1. bare TiN(100) versus amorphous Si3N4 with 4.3 NH2 and 4.3 NH per nm², initial uptake of tricarbonyl(trimethylenemethane)ruthenium after the inhibitor butylamine (100 Pa; a full layer wherever it stays), precursor at 10 Pa: transition-state theory on rev-vdW-DF2//r2SCAN+rVV10 (no better than guessing on published processes) (remark: this method missed its lab check on sticking probabilities; first steps on ideal surfaces, not a film's selectivity; one patch of a glass that a learned potential made; the limits are for a further step that takes 1 s or no time; the slab has a lower form; this approach missed its lab check on selectivity; uptake on Si3N4 is rough; uptake on TiN(100) may be too low) lower bound on log₁₀(r_TiN(100)/r_Si$_3$N$_4$) at 150 °C -41.9, lower bound on log₁₀(r_TiN(100)/r_Si$_3$N$_4$) at 250 °C -34.3, lower bound on log₁₀(r_TiN(100)/r_Si$_3$N$_4$) at 350 °C -29.1, upper limit of lg(R_TiN(100)/R_Si$_3$N$_4$) at T = 150 °C -36.8, upper limit of lg(R_TiN(100)/R_Si$_3$N$_4$) at T = 250 °C -28.8, upper limit of lg(R_TiN(100)/R_Si$_3$N$_4$) at T = 350 °C -24.5